Computed values

Compound  Symmetry  Theory  Remark  Heat of formation [eV atom⁻¹]
Ti3TaCd2C2  P3m1  GAM  -  -0.18
Sn4SiGe3  R3m  SCAN  -  0.12
Sc2SbO2  I4/mmm  r2SCAN meta-GGA  -  -2.83
InFeRh4Al2  P4/mmm  r2SCAN meta-GGA  not the ground state  -0.72
Sr4AgAu2Bi  R-3m  HSE06 hybrid DFT  -  -0.67
Cs4Ag2PBi  Amm2  DFT-LDA  -  -0.42
MgScRhPt  P-42m  GGA-PBEsol  -  -0.91
HfZrSi2O8  P-42m  HSE06 hybrid DFT  -  -2.71
TaW3SSe7  P3m1  PET-OMAD-S (machine-learned potential)  doubtful: it includes the strain energy of another functional's geometry  -0.68
MnCr5  Cmmm  PET-OMat-S (machine-learned potential)  -  0.01
ErPSe4  I4_1/amd  MACE-MPA-0 (machine-learned potential)  doubtful: it relaxed to a cell whose proportions differ from the given one's by over 8%  -0.73
CdSc2SnO6  R3  DFT-LDA  doubtful: it includes the strain energy of another functional's geometry  -2.79